First-principles data

compound; case; theory; remark; theoretical shift in bandgap energy from the undoped to the doped crystal (host-like band edges) [eV]
Sn-substituted SiGe (F-43m, Si-site dopant fraction 6.25%, dopant concentration 1.5×10²¹ cm⁻³); chemically ordered alloy, periodic neutral impurities, r2SCAN lattice of the undoped host, spin-orbit coupling neglected; LAK on r2SCAN geometries; the same calculation in HSE06 missed its lab check; -0.070
GaAs (F-43m) with C on 3.7% of the As sites (8.1×10²⁰ cm⁻³); periodic array of neutral dopants, at the undoped r2SCAN lattice, no spin-orbit coupling; LAK on r2SCAN geometries; the same calculation in HSE06 missed its lab check; -0.295
heavily doped Ge (Fd-3m) with Pb substituting for 1.56% of the host atoms (6.8×10²⁰ cm⁻³); neutral dopants arranged periodically, fixed undoped r2SCAN cell, without spin-orbit interaction, Ec evaluated at L; HSE06 on r2SCAN geometries; "this method missed its lab check; other states lie between the host-like edges; the band edge that is followed isn't the host's outermost in this method"; -0.037
4H-SiC:Ge (P63mc, 0.781% of Si sites, [Ge] = 3.8×10²⁰ cm⁻³); charge-neutral periodic doping, hexagonal site bonded to 4 carbon atoms, cell fixed to the undoped r2SCAN lattice, dopant site symmetry 3m, no spin-orbit interaction; LAK on r2SCAN geometries; "the same calculation in HSE06 missed its lab check; another form is close in energy, and other methods may prefer it"; 0.003
InGaZnO4 (R3m) with Si on 6.25% of the Zn sites (7.7×10²⁰ cm⁻³); crystal with Ga and Zn in separate layers, periodic array of neutral dopants, at the undoped r2SCAN lattice, site symmetry m, no spin-orbit coupling; TASK on r2SCAN geometries; the same calculation in HSE06 missed its lab check; -0.058
Hf-doped In2O3 (Ia-3, 6.25% of In sites substituted, 1.9×10²¹ cm⁻³); neutral dopant in a periodic supercell, site coordinated by 6 O, undoped r2SCAN lattice parameters, site symmetry 2, without SOC; LAK on r2SCAN geometries; "the same calculation in HSE06 missed its lab check; another form is close in energy, and other methods may prefer it"; 0.184
tetragonal SnO2 (P42/mnm) with 4.17% of the Sn atoms replaced by Ti (1.1×10²¹ cm⁻³); neutral dopants arranged periodically, fixed undoped r2SCAN cell, without spin-orbit interaction; TASK on r2SCAN geometries; the same calculation in HSE06 missed its lab check; 0.107
tellurium-doped InAs (F-43m) with a dopant concentration of 2.8×10²⁰ atoms/cm³ (1.56% of the arsenic replaced); neutral dopant repeated periodically, cell clamped at the dopant-free r2SCAN+rVV10 lattice, SO coupling ignored; TASK on r2SCAN geometries; the same calculation in HSE06 missed its lab check; 0.009
C-substituted SiGe (F-43m, Ge-site dopant fraction 6.25%, dopant concentration 1.5×10²¹ cm⁻³); chemically ordered alloy, periodic neutral impurities, r2SCAN lattice of the undoped host, spin-orbit coupling neglected; TASK on r2SCAN geometries; "the same calculation in HSE06 missed its lab check; other states lie between the host-like edges"; -0.028
silicon-doped GaAs (F-43m) with a dopant concentration of 3.4×10²⁰ atoms/cm³ (1.56% of the gallium replaced); neutral dopants arranged periodically, fixed undoped r2SCAN cell, without spin-orbit interaction; LAK on r2SCAN geometries; the same calculation in HSE06 missed its lab check; -0.055
Mo-site-doped 2H-MoS2 (P63/mmc) with an atomic ratio V/(Mo + V) of 4.17% (7.7×10²⁰ cm⁻³); layered bulk, neutral dopants in a periodic supercell, undoped r2SCAN+rVV10 lattice parameters, without SOC; LAK on r2SCAN+rVV10 geometries; the same calculation in HSE06 missed its lab check; -0.053
ZnO (space group P63mc) with 2.08% In occupancy of the Zn sites (8.8×10²⁰ In atoms per cm³); neutral dopants arranged periodically, fixed undoped r2SCAN cell, without spin-orbit interaction; r2SCAN; the same calculation in HSE06 missed its lab check; -0.099
β-Ga2O3 (C2/m) with H on 2.78% of the O sites (1.6×10²¹ cm⁻³); periodic array of neutral dopants, site beside 3 Ga (1 of them tetrahedral), at the undoped r2SCAN lattice, site symmetry m, no spin-orbit coupling; LAK on r2SCAN geometries; "the same calculation in HSE06 missed its lab check; another form is close in energy, and other methods may prefer it"; 0.216
As-doped 3C-SiC (F-43m, 4.5×10²⁰ cm⁻³, 0.926% of C sites substituted); neutral dopants arranged periodically, fixed undoped r2SCAN cell, without spin-orbit interaction; r2SCAN; the same calculation in HSE06 missed its lab check; -0.047
Nb-substituted InGaZnO4 (R3m, 11.1% of the In sublattice, 1.4×10²¹ cm⁻³); periodically doped crystal, Ga and Zn segregated by layer, neutral dopants in a Cs configuration, cell held at the pristine r2SCAN size and shape, no spin-orbit interaction; LAK on r2SCAN geometries; "the same calculation in HSE06 missed its lab check; another form is close in energy, and other methods may prefer it"; 0.019
GaN (P63mc) with Sn on 6.25% of the Ga sites (2.7×10²¹ cm⁻³); periodic array of neutral dopants, at the undoped r2SCAN lattice, no spin-orbit coupling; TASK on r2SCAN geometries; the same calculation in HSE06 missed its lab check; -0.344
heavily doped Si (Fd-3m) with Ge substituting for 1.56% of the host atoms (7.7×10²⁰ cm⁻³); neutral dopants arranged periodically, fixed undoped r2SCAN cell, without spin-orbit interaction; LAK on r2SCAN geometries; the same calculation in HSE06 missed its lab check; -0.007
4H-SiC (P63mc) with As on 1.56% of the C sites (7.6×10²⁰ cm⁻³); periodic array of neutral dopants, site beside 4 Si (hexagonal), at the undoped r2SCAN lattice, site symmetry 3m, no spin-orbit coupling; r2SCAN; "the same calculation in HSE06 missed its lab check; another form is close in energy, and other methods may prefer it"; -0.107
C2/m β-Ga2O3 with 4.17% Ce-for-Ga substitution (1.6×10²¹ dopants per cm³); periodically repeated neutral dopants, site with 6 O neighbors and point symmetry m, r2SCAN lattice constants of the pristine host, no SOC; TASK on r2SCAN geometries; "the same calculation in HSE06 missed its lab check; dopant states pin the Fermi level, so the carrier count is an estimate"; 0.161
SiGe (F-43m) with B on 6.25% of the Si sites (1.5×10²¹ cm⁻³); ordered alloy, periodic array of neutral dopants, at the undoped r2SCAN lattice, no spin-orbit coupling; TASK on r2SCAN geometries; the same calculation in HSE06 missed its lab check; -0.030
Si-substituted InGaZnO4 (R3m, 11.1% of the In sublattice, 1.4×10²¹ cm⁻³); crystalline, Ga and Zn in distinct layers, ordered neutral dopants, lattice constants fixed at pristine r2SCAN values, SOC neglected; r2SCAN; the same calculation in HSE06 missed its lab check; -0.136
heavily doped Ge (Fd-3m) with Sn substituting for 0.781% of the host atoms (3.4×10²⁰ cm⁻³); neutral dopants arranged periodically, fixed undoped r2SCAN cell, without spin-orbit interaction, Ec evaluated at L; r2SCAN; "the same calculation in HSE06 missed its lab check; other states lie between the host-like edges; the band edge that is followed isn't the host's outermost in this method"; -0.003
zinc-blende SiC (3C, F-43m) with 3.12% B substitution on the Si sublattice (1.5×10²¹ dopants/cm³); neutral dopants arranged periodically, fixed undoped r2SCAN cell, without spin-orbit interaction; r2SCAN; the same calculation in HSE06 missed its lab check; -0.017
Ga-substituted SiGe (F-43m, Ge-site dopant fraction 6.25%, dopant concentration 1.5×10²¹ cm⁻³); chemically ordered alloy, periodic neutral impurities, r2SCAN lattice of the undoped host, spin-orbit coupling neglected; r2SCAN; the same calculation in HSE06 missed its lab check; -0.072